Computed values

## wurtzite GaN in P63mc, Be on Ga's site, charge 0, spin 1/2, about C3v symmetry, nucleus: Ga with 4 N at 1.95 Å, 2.98 Å from the atom with the most spin
DD-PBE0 on HSE06 geometries results
remark: the isotropic part lacks core polarization
isotropic hf interaction constant a of ⁶⁹Ga: -5.29 MHz
dipolar hyperfine coupling T(⁶⁹Ga) (A∥ = A_iso + 2T): 0.33 MHz